Computed values

Task: estimate the r2SCAN+rVV10 result for a free-standing (011) slab of polar orthorhombic (Pca21) HfO₂ with 8 cation layers (polar c axis, 2 O replaced with F (2 F per O) on each face of a 37 Å² surface cell) (remark: not checked against measurements).
Answer: Δd_7,8/d_bulk (cation layers counted from the positive-polarization face) -0.6 %

Q: What does r2SCAN-D4//ωB97X-D3(BJ) give for the gas-phase dissociative ionization e⁻ + Ti(NH2)(NMe2)2 → Ti(NMe2)2 + NH2⁺ + 2 e⁻ (remark: not checked against measurements)?
A: The thermochemical reaction threshold ΔE(0 K) is 15.05 eV.

Q: What does HSE06 (partly with r2SCAN force constants) + T-matrix and Boltzmann transport give for a substitutional hydrogen impurity at the arsenic site (HAs) in zinc-blende GaAs (F-43m) (uncharged, H shifted off its lattice site, akin to an interstitial next to a vacancy, 1E20 defects per cm³) (remark: the same calculation in r2SCAN missed its lab check; from a small supercell, whose images affect the defect strongly; rough, as an atom is too loosely held to be harmonic)?
A: The mean inverse phonon lifetime at 0.5 THz from defect-induced force-constant changes alone is 0.80 ns⁻¹, the mean inverse phonon lifetime at 1 THz from defect-induced force-constant changes alone is 140 ns⁻¹, the mean inverse phonon lifetime at 1.5 THz from defect-induced force-constant changes alone is 47 ns⁻¹, the mean inverse phonon lifetime at 2 THz from defect-induced force-constant changes alone is 85 ns⁻¹, the mean inverse phonon lifetime at 3 THz from defect-induced force-constant changes alone is 82 ns⁻¹ and the mean inverse phonon lifetime at 4 THz from defect-induced force-constant changes alone is 170 ns⁻¹.

Q: What does HISS give for an O vacancy in amorphous In-Ga-Zn oxide (In:Ga:Zn = 1:1:2) (162-atom sample no. 8) (remark: a learned potential made the glass; not checked against measurements; corrected for the glass's own relaxation)?
A: The long-range diffusion barrier relative to the most stable site, q = +2 is 1.89 eV.

Task: estimate the optB88-vdW//rev-vdW-DF2 result for the reaction Mo((CH3)3CN)2(N(CH3)2)2* + O* → Mo(CH3C(CH2)(CH3)N)((CH3)3CN)(N(CH3)2)2* + OH* on Mo(110) precovered with 9.1 O per nm² (surface cell area 1.75 nm²) (remark: the same calculation in rev-vdW-DF2 missed its lab check on clean surfaces' barriers; the clean surface's cell may differ in width).
Answer: ΔEa,app (covered − clean), with gas-phase reference states 2.29 eV

Q: What does DFT-PBEsol give for ZrO₂, tetragonal, S.G. P42/nmc, 3.12% of cation sites occupied by Ce (zero external stress, random alloy modelled by one Zr₃₁CeO₆₄ SQS) (remark: the same calculation in r2SCAN+rVV10 missed its lab check)?
A: The energy relative to the polar orthorhombic Pca2_1 phase is 19.7 meV per formula unit.

Q: What does ωB97M-V//ωB97X-D3(BJ) give for the gas-phase dissociation Co(CO)2(NO)(OH2)⁻ (in loosely held pieces) → Co(CO)2(OH2) + NO⁻ (remark: not checked against measurements; spin-contaminated)?
A: The dissociation energy (T = 0 K) is 3.00 eV.

Task: estimate the transition-state theory on ωB97M-V//r2SCAN+rVV10 result for the reaction O-H* + HfCl4 → O-HfCl3* + HCl at a full inhibitor layer of (dimethylamino)trimethylsilane (bound by SiMe3(NMe2) + H* → SiC3H9* + C2H7N; 2.7 per nm²), less one molecule per cell, on a-MoO₃ with 4.1 OH/nm² (Mo native oxide model) (1.46 nm² supercell, gas pressure 10 Pa) (remark: not checked against measurements; a surface atom is drawn up, over an unknown barrier; an unconfirmed saddle; one patch of a glass that a learned potential made; with estimated vibrations).
Answer: log10(net TOF / s⁻¹) at 150 °C, without competing reactions 3.6, log10(net TOF / s⁻¹) at 250 °C, without competing reactions 3.8 and log10(net TOF / s⁻¹) at 350 °C, without competing reactions 3.4

Task: estimate the harmonic transition-state theory on r2SCAN+rVV10//rev-vdW-DF2 result for the loss of one Cl atom from adsorbed IrCl₂ to the Ir(111) surface, leaving IrCl* and Cl* (remark: the same calculation in rev-vdW-DF2 missed its lab check on barriers).
Answer: log10(k_rev/s⁻¹) at 300 °C, per site at unit coverages 8.0

Q: What does ωB97M-V/SMD//B3LYP-D4 with no outer waters give for the conversion of singlet distorted octahedral [ZrBr(OH)₃(H₂O)₂] to singlet trigonal bipyramidal [ZrBr(OH)₃(H₂O)] in aqueous solution (water gained or lost referenced to the liquid) (remark: not checked against measurements)?
A: The ΔG° at 25 °C is 27.6 kJ mol⁻¹.

Task: estimate the HSE06 ΔSCF on r2SCAN+rVV10 geometries result for a Zn atom (bonded to 2 Cl, and to 2 O of the surface) of intact adsorbed ZnCl2 on α-cristobalite SiO₂(101) surface with 4.9 single silanol groups per nm² (θ = 0.61 nm⁻²) (remark: its lab check passed, but had no case like this; its calibration, in a metal, may not carry over).
Answer: BE(Zn 2p3/2) relative to E_vac of the surface prior to adsorption (single-line experimental calibration) 1028.41 eV

Task: estimate the RPBE on rescaled rev-vdW-DF2 geometries result for Ni-terminated δ-Ni₂Si(100) with Sb substituted for one Si atom 0.6 Å below the surface (axis convention b < a < c, Sb relaxes away from the substitutional site) (remark: the same calculation in rev-vdW-DF2 missed its lab check on pure metals; the clean slab may be magnetic).
Answer: E_form(Sb_Si) with respect to SbH₃(g) − 3/2 H₂(g) and solid Si -1.04 eV

Q: What does r2SCAN on HSE06 geometries give for a substitutional germanium impurity at the hafnium site (GeHf) in ordered Hf₀.₅Zr₀.₅O₂ (Pc) (polar orthorhombic phase, Hf and Zr in alternate (001) planes, charge -1, spin 1/2, about C1 symmetry, nucleus: Zr with 7 O at 2.06 to 2.29 Å, 3.45 Å from the atom with the most spin) (remark: this charge is never the stable one; the isotropic part is numerically unsure by about 3 MHz; the isotropic part lacks core polarization; in a test radical the isotropic part was over 25% off the all-electron value)?
A: The a_iso(⁹¹Zr) is -3.85 MHz.

Task: estimate the transition-state theory on HSE06-D3(BJ)//r2SCAN+rVV10 result for the reaction MoOF4 → MoOF3* + F* on amorphous Si₃N₄ surface with 4.3 NH₂ nm⁻² and 4.3 NH nm⁻² (1.16 nm² supercell, gas pressure 10 Pa) (remark: r2SCAN+rVV10 missed its lab check on sticking probabilities; an electron probably moves on adsorption; its edge-sharing tetrahedra may be unusually reactive; one patch of a glass that a learned potential made; other bonds change too; the product can fall back, so it assumes a further step that takes 1 s; the slab has a lower form; with estimated vibrations).
Answer: log10(net TOF / s⁻¹) at 150 °C, without competing reactions -1.5, log10(net TOF / s⁻¹) at 250 °C, without competing reactions 1.2, log10(net TOF / s⁻¹) at 350 °C, without competing reactions 2.2 and log10(net TOF / s⁻¹) at 450 °C, without competing reactions 1.3

Q: What does PBEsol on rescaled r2SCAN geometries give for a free-standing 0.43 nm thick (001) film of TiSi2 (Fddd) (with a the shortest axis and c the longest, 2 atomic layers) (remark: not checked against measurements)?
A: The E − E_bulk per atom at 0 K is 0.844 eV/atom and the (E − E_bulk)/A at 0 K (A the nominal surface area) is 2.08 J/m2.

Q: What does rev-vdW-DF2 give for the loss of one O atom from adsorbed CO₂ to the Ru(10-15) surface, leaving CO* and O* (remark: not checked against measurements)?
A: The ΔE of reaction with adsorbates at infinite separation is -0.99 eV.

Task: estimate the HSE06 + Boltzmann transport with a constant relaxation time result for LuRh₃C (Pm-3m) (geometry optimized at the r²SCAN level) (remark: the same calculation in r2SCAN missed its lab check on Hall coefficients for a constant mean free path; the mean Hall coefficient's sign depends on the scattering that is assumed).
Answer: low-field ordinary Hall constant at 295 K (positive if hole-like) 67.6 ×10⁻¹⁰ m³/C

Q: What does rev-vdW-DF2//r2SCAN+rVV10 give for the etch step (*Si)3Si• + COF2(g) → (*Si)3SiF + COF(g) (the dangling bond taking F from COF2) on Si(111) terminated with one F per outermost Si atom (1.15 nm² surface cell) (remark: r2SCAN+rVV10 missed its lab check on barriers; semilocal DFT tends to lower or remove radicals' barriers)?
A: The activation energy from the adsorbed state is 0.96 eV, the TS energy relative to separated reactants is 0.73 eV, the reverse activation barrier relative to the adsorbed products is 1.24 eV and the highest overall barrier between any state and a later state, with the desorption step counted is 0.96 eV.

Task: estimate the PBE0-D3(BJ)/SMD//B3LYP-D4 result for the aqueous oxidation of the Si-Ge bond of Si(GeH3)2F-GeH3 (a cluster model of SiGe) by H2O2 (3 further explicit waters, etchant at 1 mol/L, multistep oxidation) (remark: this method missed its lab check; in ωB97M-V/SMD it lies below a neighboring minimum, so is no barrier from that side).
Answer: Gibbs free energy of the first transition state (Si-O bond formation and H transfer) relative to the separated reactants at 25 °C 48.9 kJ mol⁻¹

Q: What does HSE06 on r2SCAN geometries give for a Ga atom (bonded to 4 O; 3.61 Å from the defect) at interstitial H (charge +1; as a hydroxyl; nearest metals Ga at 2.3 Å, Zn at 2.4 Å, Ga at 3.3 Å, Zn at 3.3 Å and Zn at 3.4 Å) in amorphous In-Ga-Zn oxide (In:Ga:Zn = 1:3:2) (remark: such values missed their lab check; a learned potential made the glass)?
A: The ⁷¹Ga quadrupole coupling C_Q (eQV_zz/h) is -18.5 MHz.

Q: What does PBE0-D3(BJ)/SMD//B3LYP-D4 give for the aqueous cleavage of the Ga-P bond of Ga(OH)2(H2O)-PH2 (a cluster model of GaP) by acetic acid (3 further explicit waters, etchant at 1 mol/L, a path on which the metal first binds the new group) (remark: this method missed its lab check; in ωB97M-V/SMD it lies below a neighboring minimum, so is no barrier from that side; includes the metal's uptake of water; the metal may hold too few waters)?
A: The ΔG(separated reactants → Ga-P cleavage TS3) at 25 °C is -2.1 kJ mol⁻¹.

Q: What does PW6B95-D3(BJ)//ωB97X-D3(BJ) give for the reactant complex of the gas-phase ligand exchange Ru(C2H5)Cp(CO)2 + AlI3 → RuCpI(CO)2 + Al(C2H5)I2 (S = 0) (remark: not checked against measurements)?
A: The H(298 K) − ΣH(free reactants, 298 K) is -59.6 kJ mol⁻¹.

Task: estimate the r2SCAN ΔSCF result for interstitial In in zinc-blende InP (F-43m) (charge +3, atom: In with 4 P at 2.58 Å and 6 In at 3.17 Å, part of the defect) (remark: such values missed their lab check, which had only other elements; one k-point can split like atoms by about 0.3 eV; less sure, as charge may have moved towards the hole).
Answer: In 3d BE shift vs. pristine crystal 1.53 eV and core-hole screening component of the indium 3d XPS chemical shift vs. the defect-free crystal -0.18 eV

Task: estimate the rev-vdW-DF2//r2SCAN+rVV10 result for the reaction H* + H* → H2(g) (recombinative desorption) at the two atoms of one dimer (Si-H and Ge-H) on otherwise chlorine-covered silicon (001)-(2×1) surface (2.36 nm² surface cell) (remark: r2SCAN+rVV10 missed its lab check on barriers; a higher saddle may lie on the way; other bonds change too; the surface rearranged as it relaxed).
Answer: forward reaction barrier, Ea,fwd 2.03 eV and Ea,rev (from adsorbed products) 0.60 eV